Simulation summary

DFT-r2SCAN predicts that Th2RhAu (space group P-6m2) has a theoretical density of 11.94 g/cm^3, a ΔE vs. competing phases of 139 meV per atom, an E$_{coh}$ per atom of 5.89 eV per atom and a DOS at E$_{F}$ of 0.63 per eV per atom.